β-NaLiSO4 [P31c] / DFT-r2SCAN (remark: without LO-TO splitting) / highest-frequency Γ mode without LO–TO splitting: 1219 cm⁻¹
C<sub>6</sub>H<sub>16</sub>I<sub>4</sub>N<sub>2</sub>Pb [P2<sub>1</sub>/c] / r²SCAN+rVV10 (remark: has imaginary modes; without LO-TO splitting) / highest-frequency Γ mode without LO–TO splitting: 3255 cm⁻¹
CoP<sub>2</sub> [P2<sub>1</sub>/c] / DFT-r2SCAN (remark: without LO-TO splitting) / highest-frequency Γ mode without LO–TO splitting: 496 cm⁻¹
In<sub>2</sub>MgTe<sub>2</sub>Se<sub>2</sub> [C2] / r²SCAN+rVV10 (remark: without LO-TO splitting) / highest-frequency Γ mode without LO–TO splitting: 269 cm⁻¹
ScKTeSe [R3m] / r²SCAN+rVV10 (remark: without LO-TO splitting) / highest-frequency Γ mode without LO–TO splitting: 263 cm⁻¹
Sn<sub>2</sub>TeS<sub>6</sub> [P-31m] / r²SCAN+rVV10 (remark: without LO-TO splitting) / highest-frequency Γ mode without LO–TO splitting: 335 cm⁻¹
K2Cd2OSe2 [C2/m] / r²SCAN+rVV10 (remark: without LO-TO splitting) / highest-frequency Γ mode without LO–TO splitting: 590 cm⁻¹
KN<sub>5</sub> [Pnma] / DFT-r2SCAN (remark: without LO-TO splitting) / highest-frequency Γ mode without LO–TO splitting: 1259 cm⁻¹